DFT results

Task: estimate the rev-vdW-DF2 result for cyclo[C(CH2CH2)CH(O)CHCHCHCH] adsorbed on Ru(10-11).
Answer: shortest bond from adsorbate C to surface Ru 2.13 Å, shortest bond from adsorbate H to surface Ru 1.91 Å, shortest bond from adsorbate O to surface Ru 2.09 Å, C-H bond length within the adsorbate 1.17 Å, longest C-C bond length within the adsorbate 1.53 Å and C-O bond length within the adsorbate 1.46 Å